[r²SCAN+rVV10] Ga3Sr2 (Cmcm): B0 = 41 GPa
[r2SCAN] Sc5CS4 (I4/m): B0 = 106 GPa